Computed values

Crystal & Symmetry & System & Functional & Result & experiment \\
\hline
InSb$_{3}$Te$_{6}$ & - & 2D slab & PBEsol+D3(BJ) & calculated smallest direct gap 0.719 eV & - \\
Cd2HgS3 & I-4m2 & - & HSE06@PBE & calculated smallest direct gap 1.434 eV & - \\
PbBi$_{2}$TiO$_{6}$ & No. 146 & - & PW91 & hole mass (harmonic mean over directions) 0.879 m_e & - \\
In$_{2}$O$_{3}$ & No. 148 & - & DFT-PBEsol & electron effective mass 0.18 electron masses & In2O3 (cubic, Ia-3): electron mass 0.3 m_e \\
W$_{2}$SSe$_{3}$ & - & 2D slab & rSCAN & calculated band gap 1.82 eV & - \\
LaRu$_{3}$Si$_{2}$ & No. 191 & -3% uniaxial strain along [0001] & DFT-PBE & density of states within about 0.2 eV of the Fermi level 0.801 states/eV per atom; uniaxial stress, positive in tension -0.849 GPa & - \\
Ti$_{3}$NiPd$_{2}$Ge$_{3}$ & No. 38 & - & MACE-MPA-0 (machine-learned potential) & volume 15.2 Å³ per atom & - \\
AuPAsBr & No. 160 & - & PET-OMAD-S+D3(BJ) (machine-learned potential) & formation energy 0.10 eV per atom & - \\